Simulation summary

single adatom of Cu on Ta(110) with one quarter of its top-layer sites taken by Bi by PBEsol (remark: not checked against measurements; the adatom is metastable, as it's lower once it enters or rearranges the surface; probably depends on the cell's size; the added element's arrangement is assumed) → hopping diffusion barrier in the easiest direction 0.827 eV
single adatom of Co on Ru(0001) with one quarter of its top-layer sites taken by Zn by RPBE (remark: not checked against measurements; the added element's arrangement is assumed) → hopping diffusion barrier in the easiest direction 0.813 eV
a single Cu adatom on Pt(111) under 3% of biaxial compression by RPBE (remark: not checked against measurements) → hopping diffusion barrier in the easiest direction 0.139 eV
a single C adatom on bare InAs(110) by r2SCAN+rVV10 (remark: this method missed its lab check on barriers; a lower site may have been missed; the adatom is metastable, as it's lower once it enters or rearranges the surface; it may sink or react before it hops; assumes that the spin changes freely along the path) → hopping diffusion barrier in the easiest direction 0.962 eV, hopping diffusion barrier in the second easiest direction 1.612 eV
isolated manganese adatom on the (110) surface of molybdenum subjected to 3% tensile biaxial strain by RPBE (remark: not checked against measurements) → hopping diffusion barrier in the easiest direction 0.250 eV
isolated Pt adatom on Ir(111) under 1.5% biaxial compressive strain by r2SCAN+rVV10 (remark: not checked against measurements) → hopping diffusion barrier in the easiest direction 0.289 eV
sulfur adatom on niobium (110) by RPBE (remark: the same calculation in r2SCAN+rVV10 missed its lab check on barriers) → hopping diffusion barrier in the easiest direction 0.567 eV
Cr monomer on bare MgO(100) by PBEsol (remark: the same calculation in r2SCAN+rVV10 missed its lab check on barriers) → hopping diffusion barrier in the easiest direction 0.245 eV
isolated Co adatom on Cu(111) under 3% biaxial compressive strain by PBEsol (remark: not checked against measurements) → hopping diffusion barrier in the easiest direction 0.020 eV
magnesium adatom on rhodium (111) by RPBE (remark: the same calculation in r2SCAN+rVV10 missed its lab check on barriers) → hopping diffusion barrier in the easiest direction 0.077 eV
isolated Ti adatom on Al(111) under 3% biaxial compressive strain by RPBE (remark: not checked against measurements; functionals disagree on its spin) → hopping diffusion barrier in the easiest direction 0.141 eV
isolated Re adatom on clean Ta-terminated θ-TaN(0001) by r2SCAN+rVV10 (remark: this method missed its lab check on barriers; the slab's magnetism may be an artefact) → hopping diffusion barrier in the easiest direction 0.333 eV
bismuth adatom on silver (100) by r2SCAN+rVV10 (remark: this method missed its lab check on barriers) → hopping diffusion barrier in the easiest direction 0.662 eV, barrier for exchange with a surface atom 0.757 eV